Simulation summary

## protolytic elimination of HI from MoO2I2 + N2H4 to form MoO2(NH2NH)I in the gas phase
CCSD(T)//ωB97X-D3(BJ) results
remark: the same calculation in ωB97M-V missed its lab check on transition metals' reaction enthalpies
enthalpy change from reactants to products at 298 K: 20.3 kJ mol⁻¹

## gas-phase reaction Zn(iPr)2 + HF → Zn(iPr)F + C3H8
ωB97M(2)//PBE0-D3(BJ) results
remark: not checked against measurements
reaction enthalpy change, ΔH_rxn (298 K): -123.7 kJ mol⁻¹

## gas-phase reaction cyclo[C(CH(CH3)2)CH2CH2CH(CH3)CH2CH] → cyclo[C(CHCH3)CH2CH2CH(CH3)CH2CH] + CH3
ωB97M(2)//PBE0-D3(BJ) results
molar enthalpy of reaction at 298 K: 320.0 kJ mol⁻¹

## gas-phase reaction Ir(acac)(cod) → Ir(acac) + cod, acac: acetylacetonate, cod: 1,5-cyclooctadiene
PBE0-D3(BJ) results
remark: not checked against measurements
molar enthalpy of reaction at 298 K: 491.6 kJ mol⁻¹
molar reaction entropy at 298 K, 1 bar: 214 J/(mol K)

## gas-phase formation of Al(C2H5)2Cl and SiH2ClCH2CH3 from Al(C2H5)3 and SiH2Cl2 via ligand exchange
ωB97M-V//ωB97X-D3(BJ) results
remark: not checked against measurements
enthalpy change from reactants to products at 298 K: -95.7 kJ mol⁻¹
ΔG_r at 1 bar and 100 °C: -99.3 kJ mol⁻¹
ΔG_r at 1 bar and 200 °C: -100.6 kJ mol⁻¹
ΔG_r at 1 bar and 300 °C: -101.8 kJ mol⁻¹
ΔG_r at 1 bar and 400 °C: -103.1 kJ mol⁻¹

## gas-phase addition Mo((CH3)3CN)2(N(CH3)2)2 + H2 → MoH((CH3)3CNH)((CH3)3CN)(N(CH3)2)2
PBE0-D3(BJ)//ωB97X-D3(BJ) results
remark: not checked against measurements
enthalpy change from reactants to products at 298 K: 25.8 kJ mol⁻¹

## gas-phase reaction GaCl2(NHiPr) → GaHCl2 + HN=CMe2
ωB97M-V//PBE0-D3(BJ) results
remark: not checked against measurements
reaction enthalpy change, ΔH_rxn (298 K): 112.2 kJ mol⁻¹
Gibbs free energy of reaction at 298 K and 1 bar: 61 kJ mol⁻¹
Gibbs free energy of reaction at 500 K and 1 bar: 24 kJ mol⁻¹
Gibbs free energy of reaction at 700 K and 1 bar: -13 kJ mol⁻¹

## the gas-phase reaction GeCl3(NEt2) → GeHCl3 + EtN=CHMe
CCSD(T)//PBE0-D3(BJ) results
remark: not checked against measurements
reaction enthalpy change, ΔH_rxn (298 K): 99.4 kJ mol⁻¹

## gas-phase reaction SiCl3CH2CHCH2 → SiCl3CHCHCH2 + H
r²SCAN+rVV10//PBE0-D3(BJ) results
remark: not checked against measurements
molar enthalpy of reaction at 298 K: 332.3 kJ mol⁻¹

## the gas-phase ligand exchange ReF6 + Si2H6 → ReHF5 + SiH3SiH2F
PBE0-D3(BJ)//ωB97X-D3(BJ) results
remark: not checked against measurements; strong spin-orbit coupling is left out
enthalpy change from reactants to products at 298 K: -25.6 kJ mol⁻¹

## silyl-transfer reaction VOCl3 + Si2H6 → VO(SiH3)Cl2 + SiH3Cl in the gas phase
PBE0-D3(BJ)//ωB97X-D3(BJ) results
remark: not checked against measurements; a species has a lower, rearranged form
enthalpy change from reactants to products at 298 K: 20.6 kJ mol⁻¹

## the gas-phase reaction Al(CH3O)Cl2 → Al(HCHO)Cl2 + H
RPBE//PBE0-D3(BJ) results
remark: not checked against measurements
molar enthalpy of reaction at 298 K: 372.4 kJ mol⁻¹

## the gas-phase reaction CH2CHCHCCH2 → CH2CHCCCH2 + H
r²SCAN+rVV10//PBE0-D3(BJ) results
remark: not checked against measurements
molar enthalpy of reaction at 298 K: 333.6 kJ mol⁻¹

## gas-phase reaction Ta(NtBu)(NMe2)3 → Ta(NtBu)H(NMe2)2 + MeN=CH2
ωB97M(2)//PBE0-D3(BJ) results
remark: not checked against measurements
reaction enthalpy change, ΔH_rxn (298 K): 186.2 kJ mol⁻¹

## the gas-phase protolysis RhCl(PF3)2 + CH3OH → Rh(CH3O)(PF3)2 + HCl
PW6B95-D3(BJ)//ωB97X-D3(BJ) results
remark: the same calculation in ωB97M-V missed its lab check on transition metals' reaction enthalpies
enthalpy change from reactants to products at 298 K: 62.9 kJ mol⁻¹

## gas-phase reaction MoOCl4 → MoOCl3 + Cl
r²SCAN-D4//PBE0-D3(BJ) results
molar enthalpy of reaction at 298 K: 229.8 kJ mol⁻¹

## gas-phase reaction CH2C(OH)CHCO → CH2C(O)CHCO + H
PBE0-D3(BJ) results
remark: not checked against measurements
molar enthalpy of reaction at 298 K: 326.3 kJ mol⁻¹
molar reaction entropy at 298 K, 1 bar: 119 J/(mol K)

## PtCl2(CO)2 + CH3CH(CH3)OH → Pt(CH3CH(CH3)O)Cl(CO)2 + HCl (protonolysis, gas phase)
ωB97M-V//ωB97X-D3(BJ) results
remark: this method missed its lab check on transition metals' reaction enthalpies
enthalpy change from reactants to products at 298 K: 73.7 kJ mol⁻¹
ΔG_r at 1 bar and 100 °C: 85.8 kJ mol⁻¹
ΔG_r at 1 bar and 200 °C: 89.5 kJ mol⁻¹
ΔG_r at 1 bar and 300 °C: 93.3 kJ mol⁻¹
ΔG_r at 1 bar and 400 °C: 97.0 kJ mol⁻¹

## the gas-phase ligand exchange TiI4 + AlH(CH3)2 → TiHI3 + Al(CH3)2I
r²SCAN-D4//ωB97X-D3(BJ) results
remark: not checked against measurements
enthalpy change from reactants to products at 298 K: 18.8 kJ mol⁻¹

## gas-phase reaction SiH3(NCO) → SiH2 + HNCO
ωB97M-V//PBE0-D3(BJ) results
remark: not checked against measurements
reaction enthalpy change, ΔH_rxn (298 K): 304.2 kJ mol⁻¹
Gibbs free energy of reaction at 298 K and 1 bar: 262 kJ mol⁻¹
Gibbs free energy of reaction at 500 K and 1 bar: 231 kJ mol⁻¹
Gibbs free energy of reaction at 700 K and 1 bar: 200 kJ mol⁻¹

## gas-phase reaction WCl5 + Si(O)(OSiH3)2 → W(OSiCl(OSiH3)2)Cl4, second reactant: a molecular model of a silanone, which is an Si=O; surface modeled: silica
ωB97M-V//ωB97X-D3(BJ) results
remark: not checked against measurements; strong spin-orbit coupling is left out
enthalpy change from reactants to products at 298 K: -332.4 kJ mol⁻¹
ΔG_r at 1 bar and 100 °C: -261.3 kJ mol⁻¹
ΔG_r at 1 bar and 200 °C: -242.1 kJ mol⁻¹
ΔG_r at 1 bar and 300 °C: -223.2 kJ mol⁻¹
ΔG_r at 1 bar and 400 °C: -204.4 kJ mol⁻¹

## silyl-transfer reaction WCl5 + SiH2Cl2 → W(SiHCl2)Cl4 + HCl in the gas phase
r²SCAN-D4//ωB97X-D3(BJ) results
remark: not checked against measurements; strong spin-orbit coupling is left out
enthalpy change from reactants to products at 298 K: 77.8 kJ mol⁻¹

## Zn(C2H5)2 + HN(CH3)2 → Zn(N(CH3)2)(C2H5) + C2H6 (protonolysis, gas phase)
PBE0-D3(BJ)//ωB97X-D3(BJ) results
enthalpy change from reactants to products at 298 K: -40.7 kJ mol⁻¹

## protolytic elimination of HCl from GeCl4 + CH3OH to form GeCl3OCH3 in the gas phase
ωB97M-V//ωB97X-D3(BJ) results
enthalpy change from reactants to products at 298 K: 15.5 kJ mol⁻¹
ΔG_r at 1 bar and 100 °C: 15.9 kJ mol⁻¹
ΔG_r at 1 bar and 200 °C: 16.4 kJ mol⁻¹
ΔG_r at 1 bar and 300 °C: 16.7 kJ mol⁻¹
ΔG_r at 1 bar and 400 °C: 17.1 kJ mol⁻¹

## gas-phase reaction MoOF4 + SiF(OSiH3)3 → Mo(OSi(OSiH3)3)F5, second reactant: a molecular model of a fluoride; surface modeled: silica
r²SCAN-D4//ωB97X-D3(BJ) results
remark: not checked against measurements
enthalpy change from reactants to products at 298 K: 12.7 kJ mol⁻¹

## the gas-phase ligand exchange TaF5 + Al(CH3)3 → Ta(CH3)F4 + Al(CH3)2F
CCSD(T)//ωB97X-D3(BJ) results
remark: not checked against measurements
enthalpy change from reactants to products at 298 K: -39.8 kJ mol⁻¹

## gas-phase reaction SeH(NiPr2) → SeH2 + iPrN=CMe2
ωB97M-V//PBE0-D3(BJ) results
remark: not checked against measurements
reaction enthalpy change, ΔH_rxn (298 K): -11.5 kJ mol⁻¹
Gibbs free energy of reaction at 298 K and 1 bar: -64 kJ mol⁻¹
Gibbs free energy of reaction at 500 K and 1 bar: -100 kJ mol⁻¹
Gibbs free energy of reaction at 700 K and 1 bar: -135 kJ mol⁻¹

## gas-phase formation of MoHBr3 and AlH2Br from MoBr4 and AlH3 via ligand exchange
CCSD(T)//ωB97X-D3(BJ) results
remark: not checked against measurements
enthalpy change from reactants to products at 298 K: -45.5 kJ mol⁻¹

## MoO2F2 + SiH3N(CH3)2 → MoO2(N(CH3)2)F + SiH3F metathesis in the gas phase
r²SCAN-D4//ωB97X-D3(BJ) results
remark: not checked against measurements
enthalpy change from reactants to products at 298 K: -62.2 kJ mol⁻¹

## gas-phase reaction SiCl(CH3)3 + cyclo[NHSiH2NHSiH2] → Si(CH3)3(cyclo[NSiH2NHSiH2]) + HCl, second reactant: a molecular model of a silazane ring of two Si; surface modeled: silicon nitride
PW6B95-D3(BJ)//ωB97X-D3(BJ) results
remark: not checked against measurements; a structure keeps a stray imaginary mode
enthalpy change from reactants to products at 298 K: 29.2 kJ mol⁻¹

## the gas-phase reaction RuBr3 + NH3 → RuBr2(NH2) + HBr
PBE0-D3(BJ) results
remark: not checked against measurements; a ground state's spin is unsure
reaction enthalpy change, ΔH_rxn (298 K): 60.0 kJ mol⁻¹
ΔS of reaction at T = 298 K and p = 1 bar: -14 J/(mol K)

## gas-phase ligand exchange Ni(acac)2 + AlCl3 → Ni(acac)Cl + Al(acac)Cl2, acac: acetylacetonate
ωB97M-V//ωB97X-D3(BJ) results
remark: not checked against measurements; a ground state's spin is unsure
enthalpy change from reactants to products at 298 K: -108.7 kJ mol⁻¹
ΔG_r at 1 bar and 100 °C: -110.9 kJ mol⁻¹
ΔG_r at 1 bar and 200 °C: -111.3 kJ mol⁻¹
ΔG_r at 1 bar and 300 °C: -111.7 kJ mol⁻¹
ΔG_r at 1 bar and 400 °C: -112.1 kJ mol⁻¹